DFT results

At the PBE level, AlAsIn₄Sb₄ (space group P1) shows a mixing energy relative to In₄AlSb₅ and In₄AlAs₅ in the I-4 structure of 6.229 meV atom⁻¹.